formula  system  method  remark  d(Mo–N) at the transition state for the bond being cleaved [angstrom]  magnitude of the imaginary vibrational wavenumber at the saddle point, slab kept rigid [cm-1]  net Bader charge of the adsorbate at the transition state [e]  ΔE_ZPE‡ for the forward reaction [eV]
the reaction Mo(C6H6)(NH3)* → Mo(C6H6)* + NH3* on Mo/N-terminated β-Mo2N(001)  -  rev-vdW-DF2  -  2.56  154  -0.77  -0.06
reaction Mo((CH3)3CN)2(CH3NCH2)(N(CH3)2)* → Mo((CH3)3CN)2(N(CH3)2)* + CH3NCH2* on Mo(110)  -  rev-vdW-DF2  the barrier may be too low, as DFT didn't follow the whole path  2.76  134  -1.95  0.01
the reaction Mo(N(CH3)2)4* → Mo(N(CH3)2)3* + N(CH3)2* on Si-terminated tetragonal MoSi2(112) precovered with 3.6 N(CH3)2 per nm²  1.65 nm² cell  rev-vdW-DF2  DFT didn't follow the whole path  3.47  96  -0.74  0.25